polar o-phase (Pca21) HfO2 (010) film with 8 layers of metal ions and vacuum on both sides, polar axis ∥ c, uncapped, with in-plane lattice relaxation, areas quoted as cut / r2SCAN+rVV10 (remark: this method missed its lab check) / change from the bulk in the spacing between cation layers 1 and 2 (counted from the surface, mean of both faces) -3.4 % / change from the bulk in the spacing between cation layers 2 and 3 (counted from the surface, mean of both faces) 0.2 % / change from the bulk in the spacing between cation layers 3 and 4 (counted from the surface, mean of both faces) -0.4 % / change from the bulk in the spacing between cation layers 4 and 5 (counted from the surface, mean of both faces) 0.1 %
T-phase (P42/nmc) Hf0.5Zr0.5O2 (101) film with 5 layers of metal ions and vacuum on both sides, indexed with a = 3.6 Å, b = 3.6 Å, c = 5.2 Å, alternating Hf/Zr layers, coverage of 3 NH3 per 45 Å² surface cell on each side / r2SCAN+rVV10 (remark: not checked against measurements; it may have no barrier to the lower form; some molecules are loosely bound and turn easily; sensitive to the arrangement of H; only metastable) / change from the bulk in the spacing between cation layers 1 and 2 (counted from the face with the higher vacuum level) 0.6 % / change from the bulk in the spacing between cation layers 2 and 3 (counted from the face with the higher vacuum level) 0.4 % / change from the bulk in the spacing between cation layers 3 and 4 (counted from the face with the higher vacuum level) 0.9 % / change from the bulk in the spacing between cation layers 4 and 5 (counted from the face with the higher vacuum level) 1.1 %